| compound | space group | case | theory | vacuum work function [eV] |
|---|---|---|---|---|
| trigonal HfW₇N₁₂ | P-31m | (11-22)-oriented surface | DFT-r2SCAN | 4.71 |
| tetragonal Hf₆Ga₃Ge₅Si₂Te₂ | I-4m2 | (001)-oriented surface | r2SCAN+rVV10 | 4.90 |
| AcRhSi3 | Cmcm | (100) surface | DFT-r2SCAN | 4.00 |
| tetragonal La₂ON | I4₁/amd | (100)-oriented surface | r2SCAN+rVV10 | 2.28 |